{"compound": "manganese tetraboride (MnB4)", "space_group": "Pnnm", "system": "(100) facet, B termination above B and B", "method": "DFT-r2SCAN", "work function [eV]": 5.00}
{"compound": "wurtzite aluminium nitride", "space_group": "P63mc", "system": "substitutional manganese on the aluminum site", "method": "PBE0", "transition level above valence band (+2/+1) [eV]": 1.08, "transition level above valence band (+1/0) [eV]": 1.69, "transition level above valence band (0/-1) [eV]": 2.67, "expt.": "AlN (P63mc): defect level above the valence band 2.6 eV (for Mn, deep acceptor, photoionization absorption bands)"}
{"compound": "magnesium monosulfide (MgS)", "space_group": "F-43m", "system": "substitutional zinc on the magnesium site, under the most favorable growth conditions for the defect", "method": "r2SCAN with HSE06 band edges", "formation energy with Fermi level in mid gap [eV]": 0.14}
{"compound": "Ag2MgGeS4", "space_group": "I-4", "system": "germanium vacancy", "method": "DFT-HSE06", "transition level above valence band (+2/+1) [eV]": 0.98, "transition level below conduction band (+2/+1) [eV]": 1.45}